We ran r²SCAN ΔSCF on HSE06 geometries on a Si atom (bonded to 3 N at 1.72 to 1.75 Å and 1 Se at 2.29 Å; bonded to the added Se; 6.0 Å into the amorphous Si3N4 from the other interface) at an N dangling bond (backed by two Si) with Se in place of the N (charge +1; spin moment 1 μB; 5.5 Å into the amorphous Si3N4 from the interface) in a stack of SiO2/Si3N4 (remark: atoms' shifts narrowly missed their lab check; one small model of the interface; the mean of any spin-split line; the frozen core made Si's shifts 12% too large in test molecules) and found that its Si 2p BE shift vs. the same atom without the defect is 0.40 eV.
When Si(B)-C(B) in h-boron nitride in P63/mmc (at the measured lattice, charge 0, atom: Si with 3 N at 1.75 to 1.82 Å, part of the defect) is calculated with r²SCAN ΔSCF (remark: such values missed their lab check; the frozen core may make Si's shifts 10 to 20% too large; less sure, as charge may have moved towards the hole), the Si 2p XPS chemical shift vs. Si on the B site (q = +1) is -3.38 eV and the Si 2p XPS shift due to final-state effects (referenced to silicon substituting for boron in the +1 charge state) is -0.32 eV.
When a Si atom (bonded to 4 O at 1.60 to 1.65 Å; 3.0 Å from the defect's centre; 1.0 Å into the amorphous SiO2 from the interface) at an O vacancy with 2 La in place of Hf and Zr beside it (charge 0; 0.8 Å into the orthorhombic Hf0.5Zr0.5O2 from the interface) in a stack of o-Hf0.5Zr0.5O2(100)/a-SiO2 heterostructure is calculated with PBEsol ΔSCF on HSE06 geometries (remark: atoms' shifts narrowly missed their lab check; one small model of the interface; the alloy is an ordered stand-in; includes a wider rearrangement of the stack; atoms move off their sites; the frozen core made Si's shifts 12% too large in test molecules), the ΔBE(Si 2p) vs. the interior mean of defect-free amorphous SiO2 is 0.37 eV, the initial-state Si 2p CLS vs. the mean line of the defect-free a-SiO2 interior is 0.78 eV and the total minus initial-state Si 2p BE shift, both measured from the mean line inside the amorphous SiO2 with the defect absent is -0.41 eV.
We ran PBEsol ΔSCF on HSE06 geometries on a Si atom (bonded to 1 H at 1.48 Å and 3 Si at 2.33 to 2.34 Å; bonded to the added H; 1.9 Å into the Si from the interface) at P on Si's site with added H (charge 0; 3.2 Å into the Si from the interface) in a stack of SiO2/Si(001) interface (remark: atoms' shifts narrowly missed their lab check; one small model of the interface; the frozen core made Si's shifts 12% too large in test molecules) and found that its ΔE_B(Si 2p) referenced to the mean E_B inside the Si without the defect is -0.21 eV, its initial-state contribution to the Si 2p core-level shift relative to the mean line position inside the defect-free Si is -0.42 eV and its total minus initial-state Si 2p binding energy shift, both relative to the interior average of the defect-free Si is 0.21 eV.
We ran PBEsol ΔSCF on HSE06 geometries on a Si atom (bonded to 2 O at 1.63 to 1.65 Å and 2 Si at 2.36 to 2.38 Å; bonded to the added O; 0.4 Å into the Si from the Si/SiO2 interface at the channel's lower face) at a Si dangling bond (backed by two Si and one O) with added OH (charge 0; 0.7 Å into the amorphous SiO2 from the Si/SiO2 interface at the channel's lower face) in a stack of La-incorporated HfO2/SiO2 on Si(001) (remark: atoms' shifts narrowly missed their lab check; one small model of the interface; the frozen core made Si's shifts 12% too large in test molecules) and found that its Si 2p BE shift vs. the same atom without the defect is 0.42 eV, its initial-state Si 2p binding energy shift relative to the same atom in the defect-free structure is 0.30 eV and its final-state relaxation contribution to the Si 2p BE shift vs. the same atom with no defect is 0.12 eV.
We ran HSE06 ΔSCF on a Si atom (bonded to 1 O at 1.65 Å, 1 Cl at 2.07 Å, 1 Si at 2.31 Å and 1 Ge at 2.32 Å; bonded to the added Cl; 0.8 Å into the Si0.5Ge0.5 from the Si0.5Ge0.5/SiO2 interface at the channel's upper face) at a Si dangling bond (backed by one Ge, one O and one Si) with added Cl (charge 0; 0.2 Å into the Si0.5Ge0.5 from the Si0.5Ge0.5/SiO2 interface at the channel's upper face) in a stack of HfO2/SiO2 on strained Si0.5Ge0.5(001) lattice-matched in plane to Si (remark: atoms' shifts narrowly missed their lab check; one small model of the interface; the alloy is an ordered stand-in; the frozen core made Si's shifts 12% too large in test molecules) and found that its ΔE_B(Si 2p) with respect to the mean E_B inside the Si0.5Ge0.5 without the defect is 1.66 eV.
When a Si atom (bonded to 3 N at 1.73 to 1.77 Å and 1 Si at 2.64 Å; 1.3 Å from the defect's centre; 3.3 Å into the amorphous Si3N4 from the interface at the N face (000-1) of Al0.25Ga0.75N) at an N vacancy (charge -1; 4.0 Å into the amorphous Si3N4 from the interface at the N face (000-1) of Al0.25Ga0.75N) in a stack of Si3N4/Al0.25Ga0.75N (polar faces) is calculated with PBEsol ΔSCF on HSE06 geometries (remark: atoms' shifts narrowly missed their lab check; one small model of the interface; a bond of the stack has broken; the frozen core made Si's shifts 12% too large in test molecules), the ΔBE(Si 2p) vs. the interior mean of defect-free amorphous Si3N4 is -1.46 eV, the initial-state Si 2p CLS vs. the mean line of the defect-free a-Si3N4 interior is -1.00 eV and the total minus initial-state Si 2p BE shift, both measured from the mean line inside the amorphous Si3N4 with the defect absent is -0.46 eV.